First-principles data

| Compound | Space group | Case | Method | Remark | E_surf [J m⁻²] |
|---|---|---|---|---|---|
| rhombohedral CaSeTeY(11-20) surface | #160 | film 8.4 angstroms in thickness | WC | doubtful: it includes the strain energy of another functional's geometry | 0.83 |
| rhombohedral Co2FeNi4(11-20) surface | #160 | film 3.7 angstroms in thickness | EAM (force field) | - | 2.10 |